First-principles data

BLYP run on ordered TiSi0.5Ge0.5 in P2/m finished: density of states N(E) averaged over approximately E_F ± 0.2 eV = 0.591 states/eV per atom, mean Fermi velocity ⟨v_F⟩ = 3.290 10⁵ m/s
DFT-PBEsol run on GaAl2PAs2 in P3m1, neutral V_Ga, 24-atom cell finished: mean outward displacement of first-shell atoms from the defect site = -0.235 angstrom, maximum host-atom displacement = 0.295 angstrom
DFT-PBE run on ordered AlP0.2As0.8 in Imm2, (100)-oriented surface, 8.0 Å film finished: mean nearest-neighbour distance = 2.417 angstrom, separation of the film's two opposite outermost atomic planes = 6.570 angstrom, shortest interatomic distance = 2.339 angstrom
GLLB-SC run on MoSSe in Cm, 2D sheet, 2 layers finished: calculated smallest direct gap = 1.924 eV